DFT results

Crystal; Symmetry; Method; Bulk elastic modulus [GPa]
LaAg3(CN)6·3H2O; P6_3/mcm, no. 193; r2SCAN+rVV10; 38